DFT results

thermal ALD of MoSi2 on Si-terminated tetragonal MoSi2(112) from MoCl4, then SiH3Cl, doses: 10 Pa for 2 s then 100 Pa for 10 s, with 5 s purges | a mean-field microkinetic model on r2SCAN+rVV10//rev-vdW-DF2 (worse than guessing on published processes) (remark: this model missed its lab check; some by-products' volatility is assumed; saturation is unsure, as dense layers rebuild the surface; self-limited growth; the amount may depend on the film's assumed reach) | net Mo deposition per ALD cycle at 400 °C 4.6 atoms/nm² | net Si deposition per ALD cycle at 400 °C 9.3 atoms/nm²
thermal ALD of Mo on Mo(321) from MoCp(CO)2(NO), then O3, then H2, doses: 10 Pa for 2 s then 100 Pa for 10 s then 100 Pa for 10 s, with 5 s purges | a mean-field microkinetic model on rev-vdW-DF2 (worse than guessing on published processes) (remark: this model missed its lab check; every site acts as a step edge in the model; the model has no sink for the precursor's carbon, so any that stays limits growth; saturation is unsure, as dense layers rebuild the surface; by-products leave only because the model's crowding weakens their binding; self-limited growth, with solid MoO2 favoured) | net Mo deposition per ALD cycle at 200 °C 0.36 atoms/nm²
thermal ALD cycle MoCl₄ → purge → SiH₂Cl₂ → purge for Mo₃Si on the Si-terminated (110) surface of Mo₃Si, doses: 10 Pa for 2 s then 100 Pa for 10 s, with 5 s purges | a mean-field microkinetic model on r2SCAN+rVV10//rev-vdW-DF2 (worse than guessing on published processes) (remark: this model missed its lab check; some by-products' volatility is assumed; self-limited growth, off the film's composition) | net Mo deposition per ALD cycle at 100 °C 0.20 atoms/nm² | net Si deposition per ALD cycle at 100 °C 0.39 atoms/nm² | net Mo deposition per ALD cycle at 200 °C 9.2 atoms/nm² | net Si deposition per ALD cycle at 200 °C 18 atoms/nm²